{"formula": "tetragonal CaPd3Sc2", "sg": "P4/mmm, no. 123", "xc": "r2SCAN", "electrical resistivity along the a axis at 300 K [uOhm cm]": 10, "electrical resistivity along the c axis at 300 K [uOhm cm]": 11}
{"formula": "tetragonal NiPd2Zn3", "sg": "P4/mmm, no. 123", "xc": "r2SCAN", "electrical resistivity along the a axis at 300 K [uOhm cm]": 6.7, "electrical resistivity along the c axis at 300 K [uOhm cm]": 4.8}
{"formula": "rhombohedral Cu2GaSr", "sg": "R-3m, no. 166", "xc": "r2SCAN", "electrical resistivity along the a axis at 300 K [uOhm cm]": 10, "electrical resistivity along the c axis at 300 K [uOhm cm]": 98}
{"formula": "tetragonal GeMgMn", "sg": "P4/nmm, no. 129", "xc": "PBEsol", "electrical resistivity along the a axis at 300 K [uOhm cm]": 73, "electrical resistivity along the c axis at 300 K [uOhm cm]": 160}
{"formula": "tetragonal Al5IrY", "sg": "P4/mmm, no. 123", "xc": "r2SCAN", "electrical resistivity along the a axis at 300 K [uOhm cm]": 9.8, "electrical resistivity along the c axis at 300 K [uOhm cm]": 25}
{"formula": "orthorhombic Rh2Sb", "sg": "Pnma, no. 62", "xc": "r2SCAN", "electrical resistivity along the a axis at 300 K [uOhm cm]": 90, "b-axis resistivity at 300 K [uOhm cm]": 69, "electrical resistivity along the c axis at 300 K [uOhm cm]": 57}
{"formula": "LaRu3B2", "sg": "P6/mmm", "xc": "r2SCAN", "electrical resistivity along the a axis at 300 K [uOhm cm]": 44, "electrical resistivity along the c axis at 300 K [uOhm cm]": 27}
{"formula": "tetragonal MnPPd4Pt", "sg": "P4/mmm, no. 123", "xc": "PBEsol", "electrical resistivity along the a axis at 300 K [uOhm cm]": 8.7, "electrical resistivity along the c axis at 300 K [uOhm cm]": 8.0}
{"formula": "tetragonal PtZn3", "sg": "I4/mmm, no. 139", "xc": "r2SCAN", "electrical resistivity along the a axis at 300 K [uOhm cm]": 8.5, "electrical resistivity along the c axis at 300 K [uOhm cm]": 16}
{"formula": "hexagonal Al3Ge2NiY3", "sg": "P-62m, no. 189", "xc": "r2SCAN", "electrical resistivity along the a axis at 300 K [uOhm cm]": 42, "electrical resistivity along the c axis at 300 K [uOhm cm]": 57}
{"formula": "tetragonal Hf3Se2", "sg": "I4/mmm, no. 139", "xc": "r2SCAN", "electrical resistivity along the a axis at 300 K [uOhm cm]": 20, "electrical resistivity along the c axis at 300 K [uOhm cm]": 280}
{"formula": "Pd2Sn", "sg": "Pnma", "xc": "PBEsol with spin–orbit coupling", "electrical resistivity along the a axis at 300 K [uOhm cm]": 21, "b-axis resistivity at 300 K [uOhm cm]": 17, "electrical resistivity along the c axis at 300 K [uOhm cm]": 24}
{"formula": "Sr2MgAu4Al3", "sg": "P-4m2", "xc": "r2SCAN", "electrical resistivity along the a axis at 300 K [uOhm cm]": 30, "electrical resistivity along the c axis at 300 K [uOhm cm]": 47}
{"formula": "tetragonal AuSi3Sr", "sg": "I4mm, no. 107", "xc": "PBEsol with spin–orbit coupling", "electrical resistivity along the a axis at 300 K [uOhm cm]": 15, "electrical resistivity along the c axis at 300 K [uOhm cm]": 57}
{"formula": "Pt2Sn3", "sg": "P63/mmc", "xc": "r2SCAN", "electrical resistivity along the a axis at 300 K [uOhm cm]": 12, "electrical resistivity along the c axis at 300 K [uOhm cm]": 30}
{"formula": "Sc3GeS2", "sg": "Immm", "xc": "r2SCAN", "electrical resistivity along the a axis at 300 K [uOhm cm]": 20, "b-axis resistivity at 300 K [uOhm cm]": 17, "electrical resistivity along the c axis at 300 K [uOhm cm]": 19}